Simulation summary

Ir(111), with a quarter layer of O in fcc hollows (2×2), Ti atom (bonded to 4 F, and to O of the surface) of intact adsorbed TiF4, coverage 0.98 per nm²; r2SCAN on r2SCAN+rVV10 geometries (remark: partly dissociated, with a bond stretched by over 18%; a bond of the surface opens); ground-state QTAIM charge of Ti: 2.34 e; Bader charge of Ti with the core hole (hole charge included): 2.08 e; gain in QTAIM electron population of the adsorbate due to the core hole (exaggerates the charge transfer): 1.01
indium(III) phosphide (space group F-43m, no. 216), ordered alloy with Mg on 1 of 8 In sites, neutral In7MgP8 supercell, space group F-43m, uniaxial tension along [111], all other stress components relaxed; r2SCAN; ε_trans (⊥ load, ⊥ [1-10]) at ε_axial = +1%: -0.3 %; ε_trans (⊥ load, ⊥ [1-10]) at ε_axial = +2.5%: -0.7 %; ε_trans (⊥ load, ⊥ [1-10]) at ε_axial = +5%: -1.3 %; ε_trans (⊥ load, ⊥ [1-10]) at ε_axial = +7.5%: -1.9 %; ε_trans (⊥ load, ⊥ [1-10]) at ε_axial = +10%: -2.3 %; ε_trans (⊥ load, ⊥ [1-10]) at ε_axial = +12.5%: -2.5 %
In-Zn-O in the amorphous phase (In:Zn at. ratio 5:1), In atom (bonded to 5 O; 3.15 Å from the defect) at interstitial H (charge -1; as H on metal; nearest metals Zn at 1.7 Å, In at 1.9 Å, In at 2.3 Å, In at 3.1 Å and In at 3.4 Å); HSE06 on r2SCAN geometries (remark: such values missed their lab check, which had only other elements; a learned potential made the glass; usually not the lowest form at this charge); C_Q(¹¹⁵In): 154 MHz
pristine molybdenum (110) substrate, C atom (in C6H18N3Ti; bonded to 3 H and N; C-N 1.44 Å) of the adsorbed product of the step Ti(NMe2)4 → Ti(NMe2)3* + NMe2*, θ = 0.89 nm⁻²; r2SCAN ΔSCF on r2SCAN+rVV10 geometries (remark: not checked against measurements; the product may have lower forms; the hole is probably overscreened in this small cell); core-level C 1s binding-energy shift (relative to C bonded to 3 H and N in gaseous Ti(NMe2)4, a mean over 8 such atoms, after adding the adsorbate-free surface's work function): -0.52 eV; final-state (screening) part of the C 1s shift (relative to C bonded to 3 H and N in gaseous Ti(NMe2)4, a mean over 8 such atoms, after adding the adsorbate-free surface's work function): -1.82 eV
the reaction AlH(CH3)2* → AlH(CH3)* + CH3* on Al-terminated θ-CuAl2(001) precovered with 2.2 hfac per nm², 1.83 nm² cell, hfac: hexafluoroacetylacetonate; optB88-vdW//rev-vdW-DF2 (remark: the same calculation in rev-vdW-DF2 missed its lab check on clean surfaces' barriers; counts from the reactant's rearranged layer; the search may have missed a lower arrangement of the layer; the clean surface's cell may differ in width); transition-state energy relative to that on the clean surface, both referenced to the gas phase: 0.01 eV
vacuum-separated ZrO2 (001) slab containing 6 cation layers and constructed from the monoclinic structure (space group P21/c), 2×1 cell, bare, 2 Y and 1 V_O per 54 Å² cell with Y substituted for Zr, dopants in the outermost cation layer; r2SCAN on r2SCAN+rVV10 geometries (remark: the same calculation in r2SCAN+rVV10 missed its lab check; the doped film is only metastable with the dopants in the middle); yttrium segregation energy with respect to the slab center (negative values favor segregation): -0.518 eV per Y
reaction TiCpCl3(g) + 7 SiH2I2(g) → TiSi2(s) + CpH(g) + 7/2 SiI4(g) + 3/2 SiCl2(g) + 13/2 H2(g); rev-vdW-DF2 (remark: this method missed its lab check, putting depositions too far uphill); electronic reaction energy ΔEr: 2.50 eV; Gibbs reaction energy at 200 °C, all gases at 1 bar each: 0.27 eV; Gibbs reaction energy at 300 °C, all gases at 1 bar each: -0.14 eV; Gibbs reaction energy at 400 °C, all gases at 1 bar each: -0.55 eV
bare amorphous InGaZnO4, band of the umbrella of CH3 bonded to Ga (mixed with the umbrella of CH3 bonded to two Zn; one mode per cell) at the reacting site after the step AlMe2* → AlMe* + Me* (earlier: AlMe3 monomer dissociates at its bond to Me), 1.2 nm² cell; PBEsol (remark: such values missed their lab check in r2SCAN+rVV10; one small patch, and a learned potential made the glass; the product may have lower forms); band position (harmonic approximation): 1170 cm-1
SiO2 on Si(111), Si atom (bonded to 3 O at 1.62 to 1.64 Å and 1 Si at 2.45 Å; 1.3 Å from the defect's centre; 6.1 Å into the amorphous SiO2 from the other interface) at an O vacancy (charge 0; 5.6 Å into the amorphous SiO2 from the interface) in a stack; PBEsol ΔSCF on HSE06 geometries (remark: atoms' shifts narrowly missed their lab check; one small model of the interface; the frozen core made Si's shifts 12% too large in test molecules; includes this model's interface dipole); Si 2p binding energy minus its mean over interior atoms of the silicon without the defect: 2.78 eV; Si 2p binding energy shift due to initial-state effects, relative to the line averaged over the silicon interior before the defect is introduced: 0.91 eV; final-state contribution to the Si 2p core-level shift relative to the mean line inside defect-free Si: 1.87 eV
surface reaction SiCl3_ads → SiCl2_ads + Cl_ads on tetragonal MoSi2(110) terminated by both Mo and Si atoms; rev-vdW-DF2 (remark: not checked against measurements); reaction energy at infinite separation of the adsorbed species: -0.19 eV
bare GaN(10-10) surface, ordered monolayer of the alcohol C4H10O (R-OH → RO* + H*, R = butyl, H* on a surface anion); rev-vdW-DF2 (remark: this kind of calculation missed its lab check); coverage Γ of lowest E per molecule (tested at 2.43, 3.04 and 4.06): 3.04 molecules/nm²
rutile stannic oxide (space group P42/mnm, no. 136), nearest-neighbor H_i–In_Sn pair, charge +1, spin 1/2, about C1 symmetry, nucleus: Sn with 6 O at 2.05 to 2.08 Å, 4.8 Å from the atom with the most spin; DD-PBE0 on HSE06 geometries (remark: the isotropic part lacks core polarization); isotropic ¹¹⁹Sn hyperfine coupling constant A_iso: 15.3 MHz; axial component b of the tin-119 hyperfine tensor (A∥ = A_iso + 2b): -0.90 MHz